First-principles data

Within r²SCAN, the (11-20) surface plane of rhombohedral TiNb3C3 (titanium niobium carbide) (R3m, no. 160) (7.7 Å thick film) is found to have a D(E) averaged from about 0.2 eV below to about 0.2 eV above EF of 0.615 states/eV per atom.
Within GGA-PBEsol, the trigonal intermetallic Ta3Cu2Al3(11-20) surface (P3m1, no. 156) (6.5 Å thick film) is found to have a D(E) averaged from about 0.2 eV below to about 0.2 eV above EF of 0.652 states/eV per atom.
hexagonal TaGe2 (tantalum germanide) (P6222, no. 180) was studied in DFT-LDA, where its D(E) averaged from about 0.2 eV below to about 0.2 eV above EF equals 0.366 states/eV per atom.
The (100) surface of BaIrAs2 (Cmcm) (11.5 Å film) was studied in HSE12, where its D(E) averaged from about 0.2 eV below to about 0.2 eV above EF equals 0.299 states/eV per atom.
Within r²SCAN, the (100) surface of HfCo2Al5 (I4/mmm) (5.9 Å film) is found to have a D(E) averaged from about 0.2 eV below to about 0.2 eV above EF of 0.860 states/eV per atom.
Within HISS, the (110) surface of FeCo4Ni8 (C2/m) (9.5 Å film) (remark: doubtful: the cells may be in different spin or electronic states, so their differences needn't come from the stated change) is found to have a D(E) averaged from about 0.2 eV below to about 0.2 eV above EF of 0.127 states/eV per atom, a spin polarization near EF of 45.30 % and a largest on-site spin moment of 3.270 μB.
Within HSE, Ag4ZnIn2 (C2/m) is found to have a D(E) averaged from about 0.2 eV below to about 0.2 eV above EF of 0.259 states/eV per atom.
Within r²SCAN, orthorhombic InAgAu2Y3Mg2 (Amm2, no. 38) is found to have a D(E) averaged from about 0.2 eV below to about 0.2 eV above EF of 0.658 states/eV per atom.
A sheet of CoRe2O8 (P-3m1) (1 layer) was studied in r2SCAN+rVV10, where its D(E) averaged from about 0.2 eV below to about 0.2 eV above EF equals 0.267 states/eV per atom, its spin polarization near EF equals -100 % and its largest on-site spin moment equals 2.706 μB.
the tetragonal intermetallic ScMnPt2(100) surface (I4/mmm, no. 139) (8.2 Å thick film) was studied in r²SCAN, where its D(E) averaged from about 0.2 eV below to about 0.2 eV above EF equals 0.540 states/eV per atom, its spin polarization near EF equals -5.00 % and its largest on-site spin moment equals 4.511 μB.
Within DFT-LDA, a film with its surfaces parallel to the (010) planes of CaZr5N6 (calcium zirconium nitride) (approx. thickness: 15 Å, orientation: {110} (parent cubic basis)) is found to have a D(E) averaged from about 0.2 eV below to about 0.2 eV above EF of 0.317 states/eV per atom.
A film with its surfaces parallel to the (100) planes of intermetallic CoSn2 (thickness ~13 Å, Ge replacing the outermost Sn atoms) was studied in HSE, where its D(E) averaged from about 0.2 eV below to about 0.2 eV above EF equals 0.418 states/eV per atom.
Within GGA-PBEsol, the (0001) surface plane of trigonal Sc6Sn2O (scandium tin oxide) (P-3m1, no. 164) (10.2 Å thick film) is found to have a D(E) averaged from about 0.2 eV below to about 0.2 eV above EF of 1.335 states/eV per atom.
Within GGA-PBEsol, the tetragonal intermetallic LaY4Al5(110) surface (P4/mmm, no. 123) (10.2 Å thick film) is found to have a D(E) averaged from about 0.2 eV below to about 0.2 eV above EF of 0.568 states/eV per atom.
The (010) surface plane of orthorhombic ReFeP (rhenium iron phosphide) (Pnma, no. 62) (7.5 Å thick film) was studied in HSE, where its D(E) averaged from about 0.2 eV below to about 0.2 eV above EF equals 0.290 states/eV per atom, its spin polarization near EF equals 6.45 % and its largest on-site spin moment equals 2.621 μB.
Within SG4, the trigonal intermetallic La6Ag2Zn(11-20) surface (P-3m1, no. 164) (10.9 Å thick film) is found to have a D(E) averaged from about 0.2 eV below to about 0.2 eV above EF of 1.274 states/eV per atom.